Calculated properties

Task: estimate the HSE06 ΔSCF on r2SCAN+rVV10 geometries result for an F atom (bonded to Si of the surface; one of 2 alike) of reacted SF6 (split into F4S (with no bond to the surface) and 2 × F (on Si)) on Si(100)-(2×1) with every dimer capped by one NH2 and one H, the NH2 groups aligned on one side of the row (adsorbed at an areal density of 0.85/nm²) (remark: not checked against measurements; other products may be lower).
Answer: F 1s XPS chemical shift referenced to the F atom bonded to S in the free SF6 molecule -5.06 eV